DFT results

Calculations on the (001) facet of monoclinic CuTe$_{2}$I (#14) with r²SCAN+rVV10 yield an E$_{surf}$ of 0.2 J/m^2.
With r²SCAN, we obtain for the (12-32) facet of rhombohedral CoSi$_{15}$N$_{32}$ (#148) (remark: may be polar) an E$_{surf}$ of 3.1 J/m^2.
Calculations on the (100) surface of CsBeAsO4 (Pna21) with r²SCAN yield an E$_{surf}$ of 0.4 J/m^2.
With r²SCAN, we obtain for the (211) facet of CsCl-type CoFe an E$_{surf}$ of 2.9 J/m^2.
Calculations on the (0001) facet of trigonal ZrCr$_{2}$O$_{8}$ (#164) (no spin) with r²SCAN+rVV10 yield an E$_{surf}$ of 0.2 J/m^2.
With r²SCAN, we obtain for the (001) facet of triclinic Sc$_{16}$PdBi$_{15}$S$_{48}$ (#1) an E$_{surf}$ of 0.5 J/m^2.
With r²SCAN, we obtain for the (01-15) facet of rhombohedral Hf$_{6}$CuN$_{4}$ (#166) (remark: perhaps lowered by a distortion) an E$_{surf}$ of 2.1 J/m^2.
Calculations on the (0001) facet of 1T-vanadium diselenide with r²SCAN yield an E$_{surf}$ of 0.0 J/m^2.
Calculations on the (13-41) surface of rhombohedral PbNb2O6 (R3m) with r²SCAN (remark: perhaps lowered by a distortion) yield an E$_{surf}$ of 0.8 J/m^2.
With r²SCAN+rVV10, we obtain for the (31-1) surface of Bi3InSn2Se8 (C2/m) an E$_{surf}$ of 0.4 J/m^2.
With r²SCAN, we obtain for the (311) facet of cubic Ni$_{16}$Mn$_{15}$Ti (#225) an E$_{surf}$ of 2.2 J/m^2.
Calculations on the (31-1) facet of monoclinic BeGeAsP (#9) with r²SCAN+rVV10 yield an E$_{surf}$ of 1.2 J/m^2.
Calculations on the (001) surface of Y3Fe2Ru4 (P-1) with r²SCAN+rVV10 yield an E$_{surf}$ of 2.1 J/m^2.
Calculations on the (11-20) facet of hexagonal Pd$_{5}$Sc (#191) with r²SCAN (remark: perhaps lowered by a distortion) yield an E$_{surf}$ of 1.0 J/m^2.
With GGA-PBEsol, we obtain for the (110) facet of cubic AlPtMgLi (#216) an E$_{surf}$ of 1.2 J/m^2.
With r²SCAN+rVV10, we obtain for the (0001) facet of hexagonal Ce$_{5}$Si$_{3}$ (#193) an E$_{surf}$ of 1.1 J/m^2.
Calculations on the (210) facet of cubic AgCu$_{4}$Sc (#216) with r²SCAN yield an E$_{surf}$ of 1.7 J/m^2.
With r²SCAN, we obtain for the (001) facet of CeMg2Si2-type Pd$_{2}$BaAs$_{2}$ an E$_{surf}$ of 0.6 J/m^2.
With r²SCAN, we obtain for the (111) facet of double perovskite ScCa$_{2}$SbO$_{6}$ an E$_{surf}$ of 1.5 J/m^2.
Calculations on the (100) surface of aragonite CaCO3 (Pnma) with r²SCAN+rVV10 yield an E$_{surf}$ of 0.8 J/m^2. Measurements on CaCO3 (R-3c) find a surface energy of 0.23 J/m² (experimental).
With r²SCAN, we obtain for the (001) surface of Zr7Pt10 (Cmce) an E$_{surf}$ of 1.9 J/m^2.
Calculations on the (0001) surface of MgSb2Te4 (R-3m) with r²SCAN+rVV10 yield an E$_{surf}$ of 0.2 J/m^2.
Calculations on the (110) facet of orthorhombic Ba$_{2}$F$_{5}$ (#72) with r²SCAN+rVV10 yield an E$_{surf}$ of 0.6 J/m^2.
With r²SCAN, we obtain for the (112) facet of orthorhombic WHfSi (#62) an E$_{surf}$ of 2.6 J/m^2.